{"formula": "lisiguangite (BiCuPtS3)", "case": "copper antisite on the platinum site", "xc": "DD-RSH-CAM", "transition level above valence band (0/-1) [eV]": 1.28, "transition level below conduction band (0/-1) [eV]": 0.06}
{"formula": "CuAl3P2Se2", "sg": "P-4m2", "case": "Mg on Al's site, site 2f at 0.5 0.5 0.26", "xc": "DFT-HSE06", "transition level above valence band (0/-1) [eV]": 0.18, "transition level below conduction band (0/-1) [eV]": 1.73}
{"formula": "La2Si2O7", "sg": "P1", "case": "O vacancy, site 1a at 0.64 0.04 0.01", "xc": "DFT-HSE06", "transition level above valence band (+2/0) [eV]": 3.64, "transition level below conduction band (+2/0) [eV]": 2.52, "transition level above valence band (0/-1) [eV]": 5.82, "transition level below conduction band (0/-1) [eV]": 0.34}
{"formula": "MgO", "sg": "Fm-3m", "case": "N on O's site next to N on O's site", "xc": "DFT-r2SCAN", "transition level above valence band (+3/+2) [eV]": 0.54, "transition level above valence band (+2/-1) [eV]": 1.42, "transition level above valence band (-1/-2) [eV]": 2.83}